First-principles data

crystal  symmetry  method  mean atomic volume [Å³/atom]
BaCoO6Te  P312  r²SCAN+U  14.4
Ag7CaO28P8  C2  r²SCAN  12.7
Ge8O48Te7WZn8  P312  r²SCANh  10.7
InCl3 (indium chloride)  P63/mmc  r²SCAN+rVV10  29.6
Ag6CdBr8 (silver cadmium bromide)  Fm-3m  r²SCAN+rVV10  25.0
AlO48Sr16Ta8Y7  I4/m  r²SCAN  13.9
Ni3IrSi4  Pm  r²SCAN  12.6
MgIrB (magnesium iridium boride)  P6222  r²SCAN  12.6
Sc31MoAg32  Im-3m  r²SCAN  19.8
Y3Co8Sn4 intermetallic  P63mc  r²SCAN  17.1
GePbS2  P21/c  HSE06+D3  23.4
Fe3Pt4Ag intermetallic  P4/mmm  r²SCAN  14.5
BaO3 (barium oxide)  Aea2  r²SCAN+rVV10  16.4
Mn2VGe (manganese vanadium germanide)  Fm-3m  r²SCAN  13.9
Co2FeSe4 (cobalt iron selenide)  C2/m  r²SCAN+rVV10  16.9
Nb3MoSe8 (niobium molybdenum selenide)  R3m  r²SCAN+rVV10  21.9
PdCdSb (palladium cadmium antimonide)  F-43m  r²SCAN  21.9
PdSnSe3 (palladium tin selenide)  C2/m  r²SCAN+rVV10  26.5
CsGdCdS3  Cmcm  r²SCAN  29.5
Ag2Br3 (silver bromide)  R-3c  r²SCAN  26.5
Sr8YMn15Sb16 (strontium yttrium manganese antimonide)  Cm  r²SCAN+rVV10  28.2
Ge2Te3  C2/m  r²SCAN+rVV10  35.3
Al7RhRu8O32 (aluminum rhodium ruthenium oxide)  P-1  r²SCAN  9.9
MgCoO2 (magnesium cobalt oxide)  P4/mmm  r²SCAN+U+rVV10  9.4